Computed values

| Compound | Symmetry | Method | Remark | Highest zone-center phonon frequency [cm-1] |
|---|---|---|---|---|
| In₃SbSe₆ | P2₁/m | r2SCAN+rVV10 | has imaginary modes; without LO-TO splitting | 214 |
| La3CuO2S3 | Pnma | DFT-r2SCAN | without LO-TO splitting | 491 |
| Ag₂SnTe₂S | Cmc2₁ | r2SCAN+rVV10 | without LO-TO splitting | 286 |
| Ba5Bi2O10 | Cc | DFT-r2SCAN | without LO-TO splitting | 629 |
| Ge₂SiS₄ | P2₁/c | r2SCAN+rVV10 | without LO-TO splitting | 570 |
| C-type FeP₃O₉ | - | r2SCAN+U | without LO-TO splitting | 1328 |
| RbNa7Co2O6 | C2/m | DFT-r2SCAN | without LO-TO splitting | 643 |
| YPdF₅ | P-1 | DFT-r2SCAN | without LO-TO splitting | 568 |